r²SCAN gives Ag2MgSiS4 (Pmn21) a B0 of 60 GPa. r²SCAN gives TaW2B (I41/amd) a B0 of 314 GPa. r²SCAN gives the calcium hafnium tantalum oxide Ca₂HfTaO₆ (P2₁/c) a net magnetization of 0.00 μB per atom. r²SCAN predicts that S1 Si1 Y1 (P31m) has a heat of formation of -1.49 eV/atom. HSE gives N4 O1 Si3 Zn1 (Cc) a calculated electronic band gap of 5.00 eV. r²SCAN gives PdBe₂ intermetallic (P6₃/mmc) a B0 of 173 GPa. r²SCAN+U predicts that Cr1 O8 Rb1 Ti1 V2 (Cm) has a B0 of 155 GPa. r²SCAN+U predicts that the Ba1 Cu2 Ge1 O4(103) surface (I4₁/acd) (remark: perhaps lowered by a distortion) has a surface energy γ of 0.45 J m-2. r²SCAN+U predicts that the iron oxide Fe₈O₉ (P1̄) (remark: without scattering by spins) has a lattice thermal conductivity along the a axis at room temperature from the Boltzmann transport equation with r2SCAN+U of 3.96 W/m-K, a b-axis lattice thermal conductivity κl at room temperature from Boltzmann transport theory at the r²SCAN+U level of 4.21 W/m-K, a lattice thermal conductivity along the c axis at room temperature (BTE, r2SCAN+U) of 4.03 W/m-K, a lattice thermal conductivity along the most conductive direction at room temperature (BTE, r2SCAN+U) of 4.42 W/m-K and an orientation-averaged κph at room temperature with all elements monoisotopic (Boltzmann transport, r2SCAN with a Hubbard U correction) of 4.11 W/m-K. r²SCAN gives Hf3 Ni3 Sc1 Te8 Tl1 (P3m1) a B0 of 27 GPa. r²SCAN predicts that ScIn6Se2S6 (Fm-3m) has a B0 of 59 GPa. r²SCAN predicts that H1 O8 Sr9 (I4/mmm) (spin-orbit: if heavy) has a lowest principal value of ρe-ph at room temperature from r2SCAN with any correction for spin-orbit interaction of 57.24 micro-ohm cm, a ratio of worst-direction to best-direction resistivity in r2SCAN, after any SOC correction of 1.18, a phonon-limited resistivity at 77 K from the Ziman formula (r2SCAN, including any spin-orbit correction) of 6.51 micro-ohm cm, a phonon-limited TCR at room temperature of 0.402 % per K, a Drude momentum relaxation time of electrons at room temperature in r2SCAN, with any spin-orbit coupling correction included of 18.9 fs and an unscreened free-carrier plasma energy (r2SCAN meta-GGA, any SOC correction included) of 2.02 eV. HSE predicts that ordered Hg₀.₅Cd₀.₂₅Zn₀.₂₅Br₂ (R3m) has a calculated smallest direct gap of 2.95 eV. r²SCAN gives Fe3 Ir2 S12 Te1 (P2₁/m) an average volume per atom of 16.5 Å³ per atom. r²SCAN+U predicts that the lithium vanadium oxide Li₂VO₂ (P3̄m1) has a maximum atomic magnetic moment μ_max of 2.23 Bohr magnetons, a magnetization of 0.00 T and an energetic preference for ferromagnetism over the lowest-lying alternative ordering of -164 meV per magnetic atom. r²SCAN+U gives the copper ruthenium oxide CuRuO₂ (P2₁/m) a maximum atomic magnetic moment μ_max of 0.64 Bohr magnetons, a magnetization of 0.00 T and an energetic preference for ferromagnetism over the lowest-lying alternative ordering of -1 meV per magnetic atom. r²SCAN gives the (10-10) surface of CaScAsF2 (P63mc) a surface energy γ of 0.76 J m-2. r²SCAN+rVV10 gives As2 In3 Li1 Se2 (P4̄m2) a heat of formation of -0.69 eV/atom. r²SCAN+U predicts that Sr3NiO4 (Pmmm) has a density of 5.38 g cm⁻³ and a decomposition energy ΔEd (compound minus competing phases) of 36 meV atom⁻¹. DD-RSH-CAM with spin-orbit coupling gives Br1 Ca1 Cs1 I3 Na1 (Pmc2₁) a calculated electronic band gap of 6.03 eV. r²SCAN predicts that Ag2 Cs1 Ga1 Rb2 S3 Se1 (P2₁/c) has an average volume per atom of 32.3 Å³ per atom. HSE predicts that Ge1 P2 Pt2 S1 (Pca2₁) has an average volume per atom of 16.1 Å³ per atom. r²SCAN+rVV10 gives IrSn₂ intermetallic (Fm3̄m) a charge-current spin polarization Pj (majority spin positive) of 0.00 %, an rms group velocity of electrons at the Fermi energy of 8.79 10⁵ m/s, a minimum plasma energy ħω_p over all directions of 6.06 eV, a bulk resistivity times mean free path, ρ0λ of 12.1 10⁻¹⁶ Ω m², a resistivity–mean free path product along the most favorable axis of 12.1 10⁻¹⁶ Ω m² and a ρ0λ along the worst transport axis of 12.1 10⁻¹⁶ Ω m². r²SCAN+rVV10 predicts that Br2 Cs2 F2 Sn1 (Pnma) has a B0 of 15 GPa.